1. ordered Mg0.5Zn0.5 (space group #51): DFT-r2SCAN energy of the cheapest swap of two unlike atoms 0.54 eV